[B2GP-PLYP-D3(BJ)//ωB97X-D3(BJ)] gas-phase dissociative ionization e⁻ + Mg(iPr-amd) → Mg⁺ + iPr-amd + 2 e⁻, iPr-amd: N,N'-diisopropylacetamidinato (remark: not checked against measurements): thermodynamic threshold (T = 0 K) = 10.22 eV
[r2SCAN meta-GGA] low-density amorphous InGaZnO4 (4.75 g/cm³), O atom (bonded to 1 In, 2 Ga and 1 Zn; to 1 In and 2 Ga without the defect; 2.77 Å from the defect) at an O vacancy holding two H (charge +2; as one H on metal and a hydroxyl; the missing O was bonded to 2 In, 1 Ga and 1 Zn; nearest metals Zn at 2.0 Å, Ga at 2.1 Å, In at 2.6 Å, In at 2.7 Å and Ga at 3.3 Å) (remark: such values missed their lab check; a learned potential made the glass): ¹⁷O QCC (C_Q) = 3.33 MHz, asymmetry η_Q of the quadrupole coupling tensor = 0.48
[DFT (PBEsol)] anatase-type TiO2 with Te occupying 1 of the Ti sites in 16 formula units, stress-free, space group P-4m2, the ideal anatase cell's axes a ≤ b, single domain at 0 K and fixed strain (remark: the same calculation in r2SCAN+rVV10 missed its lab check; functionals give different space groups; the gap is narrow, which makes responses unsure): lowest principal static dielectric constant = 33.5, intermediate principal component of the diagonalized static dielectric tensor = 83.5, maximum static dielectric eigenvalue ε_max = 83.5
[r²SCAN+rVV10] a 4-atom Ir cluster on Ta(110), lowest form found, unreacted with the surface (remark: this method missed its lab check): island binding energy per atom with respect to well-separated adatoms (> 0 if bound) = -0.14 eV, ΔE for detaching one adatom to infinite separation on the surface = -0.06 eV, formation energy per atom with respect to bulk metal = -0.72 eV, average binding energy per atom of the supported cluster, free-atom reference (positive = bound) = 8.29 eV, splitting energy into 2-atom + 2-atom adsorbed clusters = 0.17 eV